First-principles data

Task: estimate the PET-OMAD-S (machine-learned potential) result for TiZr2HfO8 [I-4, no. 82] (remark: doubtful: the cell and its end members may not have kept one structure).
Answer: energy of mixing from HfZr3O8 and HfTi3O8 in the I-42m structure -22.85 meV/atom